{"compound": "ordered Ga0.5Al0.5N", "space_group": "No. 123", "system": "(001) plane strained biaxially by +1.2%", "method": "PBEsol on HSE06 bands + spin-orbit coupling", "one-third of the trace of the electron mobility tensor at room temperature [cm2/V·s]": 860.0, "electron mobility (strain-plane average, 300 K) [cm2/V·s]": 782.7, "300 K electron mobility, perpendicular to the plane of strain [cm2/V·s]": 1015, "μp at room temperature (isotropic average) [cm2/V·s]": 86.97, "μh (strain-plane average, 300 K) [cm2/V·s]": 52.27, "hole mobility perpendicular to the strained plane at room temperature [cm2/V·s]": 156.4, "experiment": "Ga0.5Al0.5N (alloy, P63mc): electron mobility = 74 cm²/(V s) (film, 4.4e+18 carriers per cm³, n-type, Si-In co-doped); Ga0.5Al0.5N (alloy, wurtzite, P63mc): hole mobility = 2.7 cm²/(V s) (film, 2.2e+17 carriers per cm³, p-type, Mg-doped, on AlN/sapphire template)"}